First-principles data

r2SCAN ΔSCF on r2SCAN+rVV10 geometries gives an Al atom (bonded to 3 O and Al of the surface) of the adsorbed product of the step O-H* + (O)2AlCl* → (O)3Al* + HCl (earlier: AlCl3 monomer binds at O-H and loses Cl as HCl, then the grafted group loses Cl as HCl to another O-H) on (0001)-oriented α-Al₂O₃ with its surface hydroxylated to 15.3 bridging OH per nm² (coverage 0.73 × 10¹⁴ cm⁻²) (remark: its lab check passed, but had no case like this; its calibration, in a metal, may not carry over; the product may have lower forms) an Al 2p3/2 core-level binding energy (CLBE, from the surface's pre-adsorption vacuum level, aligned to one measured peak) of 77.43 eV.
r2SCAN ΔSCF on r2SCAN+rVV10 geometries predicts that a surface Al atom (bonded to 6 Ni and 2 Al, and to 2 F and N of the adsorbate; 0.4 Å above the adsorbate-free surface's top heavy atom) beside reacted NF3 (split into N (on Al and Ni) and 3 × F (on Al)) on bare NiAl(110) (coverage 1.08 per nm²) (remark: its lab check passed, but had no case like this; its calibration, in a metal, may not carry over; other products may be lower) has an Al 2p3/2 binding energy (referenced to the Fermi level, calibrated to one measured line) of 74.06 eV.